Simulation summary

We ran r²SCAN+D3(BJ) on Hf$_{2}$TiSe$_{3}$S$_{3}$ [P1] and found that its energy of formation is -1.62 eV per atom.

We ran r²SCAN+rVV10 on Fe6ZnGe [P4/mmm] and found that its energy of formation is -0.05 eV per atom.

We ran LDA on ordered In$_{0.875}$Al$_{0.125}$ [Fm$\bar{3}$m] and found that its energy of formation is 0.06 eV per atom.

We ran BLYP on Sc$_{2}$HfIr$_{2}$ [P$\bar{3}$m1] and found that its energy of formation is -1.05 eV per atom.

We ran HSE06 on Pt$_{3}$Cu$_{2}$Ge [Cmmm] and found that its energy of formation is -0.39 eV per atom.

We ran r²SCAN on ordered BeCdS$_{0.5}$Te$_{1.5}$ [Pmm2] and found that its energy of formation is -0.53 eV per atom.

When CaAsN [P2$_{1}$/m] is calculated with rev-vdW-DF2, the energy of formation is -0.72 eV per atom.

When Sr$_{2}$Zn$_{2}$Al [Immm] is calculated with optB86b-vdW (remark: doubtful: it includes the strain energy of another functional's geometry), the energy of formation is -0.27 eV per atom.

When Ba2ScAlO5 [Imma] is calculated with LAK (remark: doubtful: it includes the strain energy of another functional's geometry), the energy of formation is -3.41 eV per atom.

We ran PET-OMAD-S (machine-learned potential) on ordered Hg$_{0.5}$Zn$_{0.5}$SnAs$_{2}$ [I$\bar{4}$] and found that its energy of formation is -0.07 eV per atom.

When MgHg$_{5}$Se$_{4}$Te$_{2}$ [P3m1] is calculated with PET-OMat-S (machine-learned potential), the energy of formation is -0.32 eV per atom.

When InGaAs2 [P3m1] is calculated with r²SCAN, the energy of formation is -0.39 eV per atom.